{"formula": "LaAuTe2", "sg": "Pbcm", "case": "temperature: 300", "xc": "Boltzmann equation in PET-OMat, on a structure that the potential relaxed and DFT didn't", "mean lattice thermal conductivity at 300 K by the Boltzmann equation in a learned potential [W/(m K)]": 0.74, "lattice thermal conductivity in its best direction at 300 K by the Boltzmann equation in a learned potential [W/(m K)]": 0.91, "lattice thermal conductivity in its worst direction at 300 K by the Boltzmann equation in a learned potential [W/(m K)]": 0.41, "ratio of the best direction's lattice thermal conductivity to the worst's at 300 K by the Boltzmann equation in a learned potential": 2.23, "mean lattice thermal conductivity with one isotope of each element at 300 K by the Boltzmann equation in a learned potential [W/(m K)]": 0.74, "mean width of the phonons, as a share of their frequency, at 300 K by the Boltzmann equation in a learned potential [%]": 3.7}